DFT results

## RuIn4 [No. 229]
r2SCAN results
Im ε_inter at ħω = 0.5 eV: 43
Im ε_inter at ħω = 0.75 eV: 11
Im ε_inter at ħω = 1 eV: 3.5
Im ε_inter at ħω = 1.25 eV: 2.0
Im ε_inter at ħω = 1.5 eV: 2.2
Im ε_inter at ħω = 2 eV: 21

## Sc2MgRh3 [No. 164]
r2SCAN results
Im ε_inter at ħω = 0.5 eV: 52
Im ε_inter at ħω = 0.75 eV: 43
Im ε_inter at ħω = 1 eV: 46
Im ε_inter at ħω = 1.25 eV: 32
Im ε_inter at ħω = 1.5 eV: 20
Im ε_inter at ħω = 2 eV: 13